Calculated properties

Crystal & Symmetry & System & Theory & Remark & Result \\
\hline
Cd2Be4Se5S & P1 & - & HSE06 hybrid DFT & - & mass density 4.809 g/cm3; avg. NN distance r$_{NN}$ 2.258 Å; unit-cell parameter a 6.519 Å; lattice parameter b 6.632 Å; unit-cell parameter c 6.657 Å; avg. distance from S to its 2 NNs 2.143 Å \\
Ag$_{11}$AuSn$_4$ & Pm, monoclinic & short dopant–dopant distance & GGA-PBEsol & doubtful & average DOS within approximately ±0.4 eV of the Fermi level 0.288 states/eV per atom \\
La$_2$PtCuGe$_4$ & Amm2, orthorhombic & - & r2SCAN meta-GGA & - & unit-cell parameter a 4.346 Å; lattice parameter b 4.415 Å; unit-cell parameter c 17.25 Å; mass density 8.299 g/cm3; avg. NN distance r$_{NN}$ 2.654 Å; separation of the closest pair of atoms 2.385 Å \\
LuGaB$_2$O$_6$ & R$\bar{3}$, rhombohedral & substitutional N on the O site, with 8.33% nitrogen & HSE06 hybrid DFT & - & unit-cell parameter a 4.755 Å; unit-cell parameter c 15.44 Å; mean nearest-neighbor distance d$_{NN}$ of the dopant site 1.447 Å; relative change in volume per atom 1.279 % \\
chalcopyrite silver indium diselenide & I$\bar{4}$2d, tetragonal & substitutional As on the In site, site fraction 1/8 & r2SCAN+D3(BJ) & doubtful: it includes the strain energy of another functional's geometry & substitution energy 2.44 eV \\
La$_2$RhPt$_3$Si$_4$ & C222, orthorhombic & substitutional Sc on the La site, site fraction 1/6 & GGA-PBEsol & - & substitution energy 0.84 eV \\
Sb$_4$O$_5$Br$_2$ & P2$_1$/c, monoclinic & neutral H in an interstitial position, relative to the pure elements, supercell of 44 atoms & DFT-LDA & doubtful: it includes the strain energy of another functional's geometry & defect formation enthalpy ΔH$_f$ 0.52 eV \\
InAl3P2As2 & P1 & Si substituting for P (next to 3 Al and 1 In), 1 in 12 & HSE06 hybrid DFT & doubtful: it includes the strain energy of another functional's geometry & substitution energy 2.61 eV \\